| Formula | Space group | Method | G [GPa] | E-modulus [GPa] | Negative ratio of transverse to axial strain | Density [g/cc] | Bulk modulus B [GPa] | Universal elastic anisotropy index |
|---|---|---|---|---|---|---|---|---|
| Ga2LaCa3 | Pmc21, orthorhombic | r²SCAN | 16.7 | 42.9 | 0.29 | 3.72 | 32.4 | 1.4 |
| Ti4N3S | P63/mmc | r²SCAN | 163 | 398 | 0.22 | 5.15 | 241 | 0.06 |
| Ir7Mn | Fm-3m, cubic | r²SCAN | 207 | 514 | 0.24 | 20.6 | 333 | 0.23 |
| Cr2FeSrO8 | C2/m, monoclinic | r²SCAN+U | 21.2 | 57.9 | 0.36 | 3.56 | 68.6 | 2.3 |
| Hg2MgTe3 | Cmc21, orthorhombic | r²SCAN+rVV10 | 12.5 | 34.0 | 0.36 | 6.53 | 41.0 | 0.35 |
| CrVP4O14 | P1, triclinic | r²SCAN+U | 45.5 | 113 | 0.24 | 2.97 | 61.9 | 2.2 |
| SrC4O4·3H2O | P-1, triclinic | r²SCAN+rVV10 | 14.9 | 40.2 | 0.35 | 2.41 | 40.2 | 3.4 |
| PdCuAsO6 | P-31c, trigonal | r²SCAN | 60.5 | 162 | 0.34 | 6.32 | 162 | 2.9 |
| Rh6B2P | C2/m, monoclinic | r²SCAN | 70.7 | 193 | 0.36 | 9.72 | 231 | 3.1 |
| ZnRhSrSi2 | I-4m2, tetragonal | r²SCAN | 51.8 | 132 | 0.27 | 5.74 | 97.1 | 0.30 |
| MgAgLaTe3 | P21/m, monoclinic | r²SCAN+rVV10 | 22.1 | 56.9 | 0.29 | 6.30 | 42.3 | 0.55 |
| IrErGe2 | Immm, orthorhombic | r²SCAN | 58.3 | 153 | 0.32 | 11.3 | 138 | 0.66 |
| Pd6Sr2As3 | P-62m, hexagonal | r²SCAN | 38.6 | 103 | 0.33 | 8.06 | 99.6 | 0.02 |
| InPt2Zr2 | P4/mbm, tetragonal | r²SCAN | 61.4 | 163 | 0.33 | 11.7 | 160 | 0.18 |
| Sc2Y2Si2C | I4/mmm, tetragonal | r²SCAN | 70.5 | 169 | 0.20 | 3.88 | 92.9 | 0.24 |
| SnZrSc2 | P4/mmm, tetragonal | r²SCAN | 41.9 | 106 | 0.27 | 5.47 | 77.8 | 1.5 |
| AlMoTiHf | P4mm, tetragonal | r²SCAN | 62.0 | 162 | 0.31 | 8.35 | 139 | 0.06 |
| V3TiGe2C2 | P3m1, trigonal | r²SCAN | 109 | 274 | 0.26 | 6.35 | 187 | 0.51 |
| Sn2CaTe3 | Immm, orthorhombic | r²SCAN+rVV10 | 27.0 | 67.4 | 0.25 | 5.69 | 44.9 | 2.3 |
| Mn2BiSrO6 | Cm, monoclinic | r²SCAN+U | 75.5 | 193 | 0.27 | 7.12 | 141 | 0.28 |
| LiNa3P2O7 | C2221, orthorhombic | r²SCAN | 28.7 | 73.1 | 0.27 | 2.72 | 53.1 | 0.50 |
| Ga2Pd3Mg | P-3m1, trigonal | r²SCAN | 35.6 | 98.5 | 0.38 | 9.04 | 139 | 3.1 |
| Ta2W2O11 | R-3m | r²SCAN+rVV10 | 26.4 | 68.9 | 0.31 | 6.55 | 42.8 | 2.5 |
| Co7La3C2 | R-3m, rhombohedral | r²SCAN | 58.0 | 150 | 0.29 | 8.72 | 122 | 0.57 |